Simulation summary

Compound	Space group	Case	Method	Remark	Enthalpy of formation [eV/atom]
La1 Ni2 Si2	I4/mmm	-	rev-vdW-DF2	-	-0.8
TlGe3VO9	P-6c2	-	PBE+U	-	-2.0
CuZnO2	P3m1	-	DFT-PBEsol	-	-1.0
Hf1 S6 Sn1 Zr1	P3m1	-	vdW-DF-cx	doubtful: it includes the strain energy of another functional's geometry	-1.5
Lu1 Ni4 P2	P4<sub>2</sub>/mnm	-	DFT (LDA)	doubtful: it includes the strain energy of another functional's geometry	-0.9
Al1 Ga1 In2 Sb4	P-4m2	-	DFT-PBEsol	doubtful: it includes the strain energy of another functional's geometry	-0.1
Re1 S3 Se1 W1	Cm	-	DFT (LDA)	doubtful: it includes the strain energy of another functional's geometry	-0.8
Au1 Ge1 La1	P6<sub>3</sub>mc	-	MACE-MPA-0 (machine-learned potential)	-	-0.9
Ir2 Ni6 Si3 Ta1	Pm	-	PET-OMat-S (machine-learned potential)	-	-0.5
Sb2V2P3Cl3	Pmm2	-	DFT-PBEsol	-	-0.2
Br2 Pb1	-	2D slab	r2SCAN+rVV10	doubtful: it includes the strain energy of another functional's geometry	-1.2
Hg1 N2 Si1	P-6m2	-	DFT (LDA)	-	0.6
Cd4 S1 Se2 Te1	P3m1	-	PET-OMat-S (machine-learned potential)	-	-0.6
B2 Mn1 Nb1	Amm2	-	DFT-PBEsol	-	-0.6
Cl2 O1 Pb1 Sn1	Pmmn	-	DFT-PBEsol	-	-1.2
Ga5P3As2	R3m	-	DFT-PBEsol	-	-0.4